First-principles data

With optB88-vdW//rev-vdW-DF2, we obtain for *CH3NH → *CH2NH + *H over Ru(10-11) (remark: the same calculation in rev-vdW-DF2 missed its lab check) a transition-state energy relative to the adsorbed reactant of 0.65 eV.

With rev-vdW-DF2, we obtain for cleavage of AlH(CH3)Cl* into AlHCl* and CH3* on γ-TiAl(110) terminated by Al (remark: this method missed its lab check) a transition-state energy relative to the adsorbed reactant of 0.48 eV and an E_a,app (from the gas-phase reactant) of -1.30 eV.